According to HSE06, Rb2B4O7 in P-1 has a theoretical least direct gap of 6.42 eV and a theoretical band gap with spin-orbit coupling of 6.38 eV.

At the HSE06 level, C16H18Cu4I4N6 in P-1 shows a theoretical least direct gap of 1.88 eV, a theoretical band gap with spin-orbit coupling of 1.74 eV and a theoretical least direct gap with spin-orbit coupling of 1.78 eV.

According to HSE06, Ra2PmSbO6 in Fm-3m (remark: 4f levels left out) has a theoretical least direct gap of 5.35 eV, a theoretical band gap with spin-orbit coupling of 5.34 eV and a theoretical least direct gap with spin-orbit coupling of 5.34 eV.

According to r²SCAN, La2SbS5Br in Pnma has a theoretical least direct gap of 1.73 eV and a theoretical band gap with spin-orbit coupling of 1.71 eV.

At the r²SCAN level, Sr2AgFe2N3 in C2/c shows a theoretical least direct gap of 0.68 eV.

According to HSE06, K6Be8O11 in P-1 has a theoretical least direct gap of 5.24 eV and a theoretical band gap with spin-orbit coupling of 5.21 eV.

According to HSE06, Cs2CaMnBr6 in P-3m1 has a theoretical least direct gap of 4.65 eV.

At the HSE06 level, C15H13MnN2O4 in P-1 shows a theoretical least direct gap of 3.15 eV and a theoretical band gap with spin-orbit coupling of 3.12 eV.

At the HSE06 level, C8H24Cl4N2Pd in P42/mnm shows a theoretical least direct gap of 3.44 eV and a theoretical band gap with spin-orbit coupling of 3.39 eV.

At the HSE06 level, Mg5Te4Se in P3m1 shows a theoretical least direct gap of 2.71 eV, a theoretical band gap with spin-orbit coupling of 2.42 eV and a theoretical least direct gap with spin-orbit coupling of 2.42 eV.

At the r²SCAN level, Ta2Pt3Se8 in Pbam shows a theoretical least direct gap of 0.88 eV and a theoretical band gap with spin-orbit coupling of 0.81 eV.

According to HSE06, ScAlCO in P63mc has a theoretical least direct gap of 3.45 eV and a theoretical band gap with spin-orbit coupling of 2.16 eV.

According to HSE06, BaSn2BrF5 in P4/nmm has a theoretical least direct gap of 3.81 eV, a theoretical band gap with spin-orbit coupling of 3.42 eV and a theoretical least direct gap with spin-orbit coupling of 3.76 eV.

At the HSE06 level, Nb2Te6I in P21/c shows a theoretical least direct gap of 1.03 eV, a theoretical band gap with spin-orbit coupling of 0.93 eV and a theoretical least direct gap with spin-orbit coupling of 0.93 eV.

According to r2SCAN+U, AgV2(P2O7)2 in P-1 has a theoretical least direct gap of 0.35 eV.

According to GW (G0W0 from r2SCAN), Rb2Pb(SeO4)2 in R-3m has a theoretical least direct gap of 6.96 eV, a quasiparticle weight at valence top of 0.79, a quasiparticle weight at conduction bottom of 0.84, a theoretical band gap with spin-orbit coupling of 6.16 eV and a theoretical least direct gap with spin-orbit coupling of 6.53 eV.